First-principles data

compound; symmetry; system; theory; remark; result
IrCo2Pt; R-3m; (10-10) surface, 7.6 Å film; PET-OMat-S (machine-learned potential); -; γ_surf 2.3 J/m2
AgCu3; Imma; (001) surface, 7.4 Å film; EAM (force field); -; γ_surf 1.0 J/m2
ScInSe2; No. 160; (11-20) surface plane, 3.8 Å film; r2SCAN+SOC; -; EA 3.5 eV
Ca3LaPt8; No. 1; V_Ca⁰ defect (next to 3 Ca, 1 La and 12 Pt), 36-atom cell, from the pure elements; MACE-MPA-0 (machine-learned potential); -; defect formation energy 2.1 eV
MgLaSb2; No. 129; -; r2SCAN; -; "unit cell dimension a 4.497 Å; c 11.24 Å"
Sc4CSe3; No. 139; -; PBEsol; -; E_form -1.4 eV/atom
strontium tin oxide (SrSnO3); No. 20; V_Sr⁰ defect (5-fold site), 40-atom cell; LDA; -; "net spin magnetic moment per cell 1.999 Bohr magnetons; maximum spin magnetic moment on a single atom 0.423 Bohr magnetons"
MoBr4; C2/m; -; r2SCAN+rVV10; -; "Voigt–Reuss–Hill shear modulus 11.36 GPa; VRH-averaged elastic modulus E 28.95 GPa; maximum spin magnetic moment on a single atom 0.827 Bohr magnetons; Poisson's ratio (Voigt–Reuss–Hill average) 0.274"
BeAg2SiSe4; No. 82; -; SevenNet-l3i5 (machine-learned potential); -; "C44 19.00 GPa; frequency of the highest optical mode at Γ in the computed cell 444.2 cm-1; Poisson's ratio (Voigt–Reuss–Hill average) 0.363; v_L (polycrystal) 3.845 km/s; polycrystalline transverse sound velocity 1.781 km/s; θ_D from elastic constants 210.0 K"
WRu3; No. 139; (1 0 0) surface plane, 3.8 Å film; PBEsol; -; γ_surf 3.4 J/m2
rock-salt indium monophosphide; -; -; r2SCAN; -; unit cell dimension a 5.495 Å
Y3Sc2InN6; P2/m; neutral Sc-on-Y antisite (site 2 of 2), 24-atom cell; HSE06; -; "theoretical largest energy gap near the Fermi level 1.477 eV; theoretical energy separation between the highest filled and lowest empty states 1.477 eV"
Ru2Ir3Zn; No. 123; -; vdW-DF3-opt1; -; theoretical band-gap energy 0.0 eV
V2Cr3; No. 139; Sn_V defect, 1 in 10; LDA; -; DOS near E_F (about ±0.4 eV) 0.905 states/eV per atom
MgCdZnSe3; No. 156; V_Se⁰ defect (next to 3 Cd and 1 Zn), 48-atom cell; r2SCAN0; -; "theoretical largest energy gap near the Fermi level 2.743 eV; theoretical energy separation between the highest filled and lowest empty states 2.743 eV"
K2PdF4; C2/m; -; LDA; doubtful: it relaxed to a cell whose proportions differ from the given one's by over 8%; atomic volume 16 Å3/atom
HfNiSi2; No. 11; -; PBEsol; -; theoretical band-gap energy 0.0 eV
K2TeI4; No. 139; V_I⁰ defect, 28-atom cell, from the pure elements; HSE06; doubtful: it includes the strain energy of another functional's geometry; defect formation energy 1.5 eV
B2PAs; No. 122; (1 1 0) surface plane, 11.5 Å film; HISS; doubtful: it includes the strain energy of another functional's geometry; γ_surf 2.0 J/m2
Sc6C2Bi3; No. 139; -; PBEsol; -; lowest zone-centre optic mode frequency (negative when imaginary) 45.45 cm-1
V2MoTe6; No. 12; two-dimensional structure, 2 layers; r2SCAN+rVV10; -; vacuum work function 4.8 eV
Sc3IrO6; R-3; neutral Sc vacancy, 40-atom cell, from the pure elements; LDA; doubtful: it includes the strain energy of another functional's geometry; defect formation energy 9.0 eV
Mg3PdZn; No. 12; -; PBEsol; -; "DOS near E_F (about ±0.2 eV) 0.297 states/eV per atom; Voigt–Reuss–Hill shear modulus 24.49 GPa; VRH-averaged elastic modulus E 64.97 GPa; Poisson's ratio (Voigt–Reuss–Hill average) 0.327; v_L (polycrystal) 4.503 km/s; polycrystalline transverse sound velocity 2.285 km/s"
Sn5Te7; No. 164; In_Sn defect (site 2 of 3), 1 in 15; rVV10; -; DOS near E_F (about ±0.4 eV) 0.576 states/eV per atom
LaRhGa3; No. 107; -; LDA; doubtful: it includes the strain energy of another functional's geometry; E_form -0.7 eV/atom
Mo2S2SeTe; No. 6; two-dimensional structure, 4 layers; TASK; doubtful; vacuum work function 3.5 eV
Sc5PSe4; No. 87; -; PET-OMAD-S (machine-learned potential); -; E_form -1.7 eV/atom
Pb2Cd2SnSe5; C2/m; neutral Cd vacancy, 30-atom cell, from the pure elements; PET-OMat-S (machine-learned potential); -; defect formation energy 1.1 eV
Ba2LiAgCu2As4; No. 115; -; SevenNet-0 (machine-learned potential); -; enthalpy of mixing ΔH_mix from the P4/nmm end members BaAgCuAs2 and BaLiCuAs2 -5.486 meV per atom
SrAg2GeS4; No. 23; (0 0 1) surface plane, 3.8 Å film; r2SCAN; -; γ_surf 0.4 J/m2
Hf7TiCo4Au4; No. 8; -; BEEF-vdW; -; DOS near E_F (about ±0.4 eV) 0.672 states/eV per atom
Fe4As4Sb3P; No. 8; -; MS0; -; theoretical band-gap energy 0.3 eV